Mg6Ag5Zn (P2/m) by r²SCAN => density of states at the Fermi level 0.26 per eV per atom
V<sub>2</sub>NiGa (P4/mmm, #123) by r²SCAN => density of states at the Fermi level 0.92 per eV per atom